Computed values

When monoclinic niobium dioxide (C2/m, no. 12) is calculated with r2SCAN, the shortest interatomic distance involving Nb is 1.776 Å.